Calculated properties

crystal; space group; system; theory; result
SrPdSb; #109; calcium on the strontium site (Ca_Sr), 1 in 10; r²SCAN+D3(BJ); density of states within about 0.4 eV of the Fermi energy 0.410 states/eV per atom
MgLa3Al2; #164; strontium on the lanthanum site (Sr_La) (next to 4 Al and 4 Mg), 1 in 18; optB88-vdW; density of states within about 0.4 eV of the Fermi energy 0.807 states/eV per atom
Rb2KOCl(110) surface; #63; 7.9 Å film; PET-OMAD-S (machine-learned potential); γ_surf 0.2 J m⁻²
GeBiTe3; #162; nanosheet, 4 layers; PET-MAD-S 1.6+D3(BJ) (machine-learned potential); cleaving energy 0.3 J m⁻²
Ta3V8Au; #156; neutral vanadium vacancy (Vac_V) (site 3 of 4), 36-atom cell; OFR2; density of states within about 0.4 eV of the Fermi energy 1.078 states/eV per atom
MgZn3W4O16; C2; -; HSE; "mass density 7.577 g/cm3; average nearest-neighbour interatomic distance 1.869 Å; unit cell dimension a 9.403 Å; length of lattice vector b 11.46 Å; lattice constant c 6.768 Å; β angle of the conventional unit cell 133.3 deg"
ScRu3Sn2; #164; -; GGA-PBEsol; lowest optical phonon frequency at Γ (imaginary shown as negative) 85.79 cm^-1
ZrAl2Si; #139; -; vdW-DF-C09; "density of states within about 0.2 eV of the Fermi energy 0.428 states/eV per atom; avg. Fermi velocity v_F 5.049 10⁵ m/s"
Cu3AgCd2Si2Te8; #5; -; r²SCAN; V/N 29 Å^3/atom
Ba3AlN3(0001) surface; #176; 11.1 Å film; PBEsol+D3(BJ); ionization potential 2.3 eV
AuCu6Sn5; #187; manganese on the copper site (Mn_Cu) (site 1 of 3), 1 in 18; r²SCAN+rVV10; "density of states within about 0.4 eV of the Fermi energy 0.361 states/eV per atom; degree of spin polarisation around E_F -5.57 %; net μ_spin per cell 3.548 μ_B; highest spin magnetic moment among all atomic sites 3.558 μ_B"
MnCu3Al4; P4/mmm; (110) surface, 6.2 Å film; GGA-PBEsol; γ_surf 1.3 J m⁻²